Crystal  Symmetry  Case  Method  Result
ordered Sn$_{0.5}$Ge$_{0.5}$Se$_{0.5}$Te$_{0.5}$  R3m  -  PET-OMAD-S (machine-learned potential)  lowest zone-center optical phonon frequency (negative if imaginary) 62.07 1/cm
TaC  -  (11-20) thin film, about 8 Å thick, with tungsten in place of the outermost tantalum  DFT-PBE  vacuum work function 4.6 eV